WC gives TiMoMn₂ in Fm3̄m, #225 a density of states within about 0.2 eV of the Fermi level of 0.363 states/eV per atom and a mean Fermi velocity of 3.424 10⁵ m/s.
LDA predicts that AuCu₃Sn₄ in C2/m, #12 has a density of states within about 0.2 eV of the Fermi level of 0.334 states/eV per atom.
PBE predicts that ordered Hf₀.₈Zr₀.₂C in R3̄m, #166 (+1% biaxial strain parallel to (0001)) has a density of states within about 0.2 eV of the Fermi level of 0.143 states/eV per atom, an energy relative to the unstrained cell of 4.032 meV/atom and a mean in-plane stress, positive in tension of 5.032 GPa.
PBE gives YbBi₂O₄Cl in P4/mmm, #123 a density of states within about 0.2 eV of the Fermi level of 0.593 states/eV per atom.
PW91 gives Fe₄CoPtNi₂ in P4/mmm, #123 a density of states within about 0.2 eV of the Fermi level of 1.089 states/eV per atom, a spin polarisation near the Fermi level of -74.52 % and a largest spin moment on one atom of 2.805 μB.
PBE predicts that InGa₂Bi₃ in P3m1, #156 ((101̄0) plane strained biaxially by +2.25%, remaining dimensions unchanged) has a density of states within about 0.2 eV of the Fermi level of 0.153 states/eV per atom, an energy relative to the unstrained cell of 7.538 meV/atom and a mean in-plane stress, positive in tension of 1.614 GPa.
PBE+SOC predicts that ordered Si₀.₅Sn₀.₅ in Cm, #8 (+1.5% axial strain in the [010] direction) has a density of states within about 0.2 eV of the Fermi level of 0.066 states/eV per atom.
r2SCAN predicts that TiGeSi in C2/c (+0.5% uniaxial strain along [100]) has a density of states within about 0.2 eV of the Fermi level of 0.339 states/eV per atom.